First-principles data

| compound | space group | system | theory | remark | ¹³C hyperfine A-tensor eigenvalue closest to zero [MHz] | ¹³C hyperfine tensor eigenvalue with the second-largest absolute value [MHz] | ¹³C hyperfine tensor eigenvalue with the largest absolute value [MHz] | core polarisation term of the ¹³C isotropic HFCC [MHz] |
|---|---|---|---|---|---|---|---|---|
| 4H-carborundum | - | defect pair of a substitutional P impurity at the C site and O in an interstitial position (P_C–O_i), 4H polytype, charge 0, spin 1/2, on the quasi-cubic site of C, about C1 symmetry, nucleus: C with 4 Si at 1.84 to 1.89 Å, 1.87 Å from the atom with the most spin | HSE06 | this charge is never the stable one; probably depends on the cell's size; sensitive to the k-mesh; rough, as it's sensitive to the k-mesh | 53.9 | 55.1 | 56.7 | 1.47 |
| carbon | Fd-3m, #227 | defect pair of substitutional As and substitutional Mg (AsC–MgC), charge 0, spin 1/2, about C3v symmetry, nucleus: C with 4 C at 1.54 to 1.57 Å, 3.4 Å from the atom with the most spin, mean of 3 alike | HSE06 | - | 9.54 | 9.55 | 11.5 | -0.28 |